Calculated properties

(111)-oriented CoSi₂ with a bare surface ending in the atomic planes Si, Co, Si, surface Si atom (bonded to 2 Co and 2 Si, and to S of the adsorbate; level with the adsorbate-free surface's top heavy atom; one of 2 alike) beside adsorbed atomic S, θ = 0.91 nm⁻² / r²SCAN+rVV10 (remark: a bond of the surface opens) / distance from Si to its nearest bonded Co neighbour 2.26 Å / length of the longest silicon–cobalt bond 2.27 Å / minimum Si–Si bond length 2.57 Å / length of the longest silicon–silicon bond 2.59 Å / Si–S(ads) bond length 2.34 Å